Computed values

Calculations on zinc at the lanthanum position (Zn_La) in hexagonal La₂O₃ (space group No. 164) (charge 0, spin 1/2, about Cs symmetry, nucleus: La with 7 O at 2.32 to 2.84 Å, 5.28 Å from the atom with the most spin, mean of 2 alike) with HSE06 (remark: a lower, rearranged state exists; the isotropic part lacks core polarization) yield an isotropic ¹³⁹La hyperfine coupling a of 2.12 MHz and an axial ¹³⁹La hyperfine coupling b (A∥ = a + 2b) of 0.82 MHz.